Calculations on calcium tantalum vanadium oxide (Ca2TaVO6) (space group P-1) with r²SCAN+SOC yield a magnetic anisotropy constant of 0.016 MJ/m³ and a magnetic anisotropy energy of 0.012 meV per magnetic atom.

With r²SCAN+SOC, we obtain for intermetallic Ni2RhZn (space group Cmmm) a magnetic anisotropy constant of 0.0034 MJ/m³ and a magnetic anisotropy energy of 0.0003 meV per magnetic atom.

With r²SCAN+SOC, we obtain for chromium phosphide (CrP4) (space group C2/c) a magnetic anisotropy constant of 0.0004 MJ/m³ and a magnetic anisotropy energy of 0.0002 meV per magnetic atom.

With r²SCAN+SOC, we obtain for vanadium phosphide (VP2) (space group I4/mcm) a magnetic anisotropy constant of 0.018 MJ/m³ and a magnetic anisotropy energy of 0.0047 meV per magnetic atom.

With r²SCAN+SOC, we obtain for intermetallic Fe2Rh9Ir (space group P4/mmm) a magnetic anisotropy constant of -2.26 MJ/m³ and a magnetic anisotropy energy of -1.2 meV per magnetic atom.

Calculations on FeCo2Pt3 (space group Cmmm) with r²SCAN+SOC yield a magnetic anisotropy constant of 1.88 MJ/m³, a magnetic anisotropy energy of 0.32 meV per magnetic atom, a magnetic anisotropy field of 3.8 T, a magnetic hardness parameter of 1.25 and a bound on the energy product of 302 kJ/m³.

Calculations on NaLiMnCl6 (space group P312) with r²SCAN+SOC yield a magnetic anisotropy constant of -0.0086 MJ/m³ and a magnetic anisotropy energy of -0.011 meV per magnetic atom.

With r²SCAN+SOC, we obtain for intermetallic Ni2Pt2Cu3 (space group C2/m) a magnetic anisotropy constant of 1.89 MJ/m³ and a magnetic anisotropy energy of 0.51 meV per magnetic atom.

Calculations on tetragonal CrB with r²SCAN+SOC yield a magnetic anisotropy constant of 0.042 MJ/m³ and a magnetic anisotropy energy of 0.0043 meV per magnetic atom.

Calculations on Hf2Fe2Si2C (space group C2/m) with r²SCAN+SOC yield a magnetic anisotropy constant of 0.27 MJ/m³ and a magnetic anisotropy energy of 0.077 meV per magnetic atom.

Calculations on manganese aluminum germanide (Mn6AlGe) (space group Pm-3) with r²SCAN+SOC yield a magnetic anisotropy constant of -1.19 MJ/m³ and a magnetic anisotropy energy of -0.14 meV per magnetic atom.

Calculations on intermetallic Fe2NbIn (space group P4/mmm) with r²SCAN+SOC yield a magnetic anisotropy constant of 1.18 MJ/m³ and a magnetic anisotropy energy of 0.23 meV per magnetic atom.

With r²SCAN+SOC, we obtain for intermetallic FeZn (space group Pmma) a magnetic anisotropy constant of 0.26 MJ/m³ and a magnetic anisotropy energy of 0.041 meV per magnetic atom.

Calculations on intermetallic MoNi14Cu (space group P4/mmm) with r²SCAN+SOC yield a magnetic anisotropy constant of 0.10 MJ/m³ and a magnetic anisotropy energy of 0.0090 meV per magnetic atom.

Calculations on intermetallic Sc6Fe2Co (space group Immm) with r²SCAN+SOC yield a magnetic anisotropy constant of 0.11 MJ/m³, a magnetic anisotropy energy of 0.040 meV per magnetic atom, a magnetic anisotropy field of 1.2 T, a magnetic hardness parameter of 1.63 and a bound on the energy product of 10 kJ/m³.

Calculations on Mn3VS6 (space group R3) with r²SCAN+SOC yield a magnetic anisotropy constant of 0.043 MJ/m³ and a magnetic anisotropy energy of 0.012 meV per magnetic atom.

With r²SCAN+SOC, we obtain for CrTi2S4 (space group C2/m) a magnetic anisotropy constant of 0.016 MJ/m³ and a magnetic anisotropy energy of 0.012 meV per magnetic atom.

With r²SCAN+SOC, we obtain for CrLaPoO6 (space group P-31c) a magnetic anisotropy constant of 0.16 MJ/m³ and a magnetic anisotropy energy of 0.13 meV per magnetic atom.

With r²SCAN+SOC, we obtain for intermetallic Fe3Pd (space group P4/mmm) a magnetic anisotropy constant of 0.31 MJ/m³, a magnetic anisotropy energy of 0.033 meV per magnetic atom, a magnetic anisotropy field of 0.37 T, a magnetic hardness parameter of 0.30 and a bound on the energy product of 504 kJ/m³.

With r²SCAN+SOC, we obtain for V12ZnSn3 (space group Pmmm) a magnetic anisotropy constant of 0.019 MJ/m³ and a magnetic anisotropy energy of 0.0024 meV per magnetic atom.

Calculations on vanadium nickel germanide (VNi6Ge) (space group P4/mmm) with r²SCAN+SOC yield a magnetic anisotropy constant of -0.011 MJ/m³ and a magnetic anisotropy energy of -0.0058 meV per magnetic atom.

With r²SCAN+SOC, we obtain for intermetallic MgCo2Al (space group P4/mmm) a magnetic anisotropy constant of 2.20 MJ/m³ and a magnetic anisotropy energy of 0.36 meV per magnetic atom.

Calculations on strontium iron gold phosphide (SrFeAuP) (space group P4/nmm) with r²SCAN+SOC yield a magnetic anisotropy constant of 0.24 MJ/m³ and a magnetic anisotropy energy of 0.12 meV per magnetic atom.

Calculations on vanadium chromium arsenide (VCr3As4) (space group P2/m) with r²SCAN+SOC yield a magnetic anisotropy constant of 0.042 MJ/m³ and a magnetic anisotropy energy of 0.0089 meV per magnetic atom.